Computed values

* Mo2Ru4AgAl [R-3m]: vdW-DF-cx DOS near EF (about ±0.2 eV) 0.352 states/eV per atom
* Pd5CdP [P4/mmm]: DFT (r2SCAN) DOS near EF (about ±0.2 eV) 0.315 states/eV per atom
* MgFePt2 [P4/mmm], +1% biaxial strain in the (001) plane, other dimensions held: DFT (LDA) DOS near EF (about ±0.2 eV) 0.553 states/eV per atom, Fermi velocity averaged over the Fermi surface 4.690 10⁵ m/s, near-EF spin polarization -48.62 %, maximum local spin moment 2.986 μB
* TiMo5Sb2 [P-4m2], on the lattice of TiV5Sb2: HSEsol DOS near EF (about ±0.2 eV) 0.378 states/eV per atom
* V2CoC [R3m]: PBEsol+SOC DOS near EF (about ±0.2 eV) 0.884 states/eV per atom, maximum local spin moment 0.635 μB, largest orbital moment magnitude on any atom 0.043 μB
* ordered NbW0.25Mo0.75 [P4/mmm]: hybrid DFT (HSE06) DOS near EF (about ±0.2 eV) 0.562 states/eV per atom
* MgPd3Pt2 [P-3m1]: LDA (VWN) DOS near EF (about ±0.2 eV) 0.883 states/eV per atom
* LuCo3B2 [P6/mmm]: DFT (LDA) DOS near EF (about ±0.2 eV) 0.539 states/eV per atom
* AgCuZn2 [P4/mmm]: DFT (LDA) DOS near EF (about ±0.2 eV) 0.245 states/eV per atom, Fermi velocity averaged over the Fermi surface 12.05 10⁵ m/s
* TaCo2Ga [Fm-3m], -2.4% biaxial strain in the (001) plane: PBEsol+SOC DOS near EF (about ±0.2 eV) 0.631 states/eV per atom, maximum local spin moment 0.829 μB, largest orbital moment magnitude on any atom 0.050 μB
* TaPt2SSe5 [P3m1], -1.6% biaxial strain in the (0001) plane: rVV10 DOS near EF (about ±0.2 eV) 0.280 states/eV per atom, ΔE vs. the undeformed cell 5.043 meV per atom, average in-plane stress (tensile positive) -2.370 GPa
* 1T-VS2, +2.4% uniaxial strain along [11-20]: r²SCAN-L DOS near EF (about ±0.2 eV) 0.414 states/eV per atom, Fermi velocity averaged over the Fermi surface 1.474 10⁵ m/s, near-EF spin polarization 66.95 %, maximum local spin moment 1.082 μB